First-principles data

compound & symmetry & case & functional & remark & formation enthalpy [eV] \\
\hline
ZrTa2C3 & P-3m1 & neutral C vacancy (next to 3 Ta and 3 Zr), 24-atom cell, from the pure elements & r2SCAN+SOC & doubtful: it includes the strain energy of another functional's geometry & 1.33 \\
covellite CuS & P63/mmc & neutral S vacancy (5-fold site), 36-atom cell, Cu-rich & PBE & - & 2.23 \\
YSc$_3$In$_2$N$_6$ & Pmm2 & neutral scandium monovacancy (site 1 of 3), 24-atom simulation cell, with respect to the elemental phases & PBE & - & 8.51 \\
Tl$_3$ClBr$_2$ & P-6m2 & neutral chlorine monovacancy, -2.4% biaxial strain in the (0001) plane of the ordered structure, 24-atom supercell, referenced to the pure elements & PBEsol & doubtful: it includes the strain energy of another functional's geometry & 3.71 \\
Sr$_2$TiNbO$_6$ & P4/mmm & neutral oxygen monovacancy (next to 1 Nb and 1 Ti), 30-atom simulation cell, with respect to the elemental phases & r2SCAN+D3(BJ)-ATM & doubtful: it includes the strain energy of another functional's geometry & 6.70 \\
RhCu$_5$Al$_6$ & Pmmm & neutral aluminum-on-copper antisite (next to 8 Al, 5 Cu and 1 Rh), 24-atom simulation cell, with respect to the elemental phases & r²SCAN & doubtful: it includes the strain energy of another functional's geometry & 1.30 \\
TaWN$_2$ & P-6m2 & neutral tungsten monovacancy, 36-atom simulation cell, with respect to the elemental phases & PBEsol & - & -1.87 \\
PtCu3Al8 & C222 & neutral Al vacancy (next to 11 Al, 2 Cu and 2 Pt), 36-atom cell, from the pure elements & RPBE & doubtful: it includes the strain energy of another functional's geometry & 1.34 \\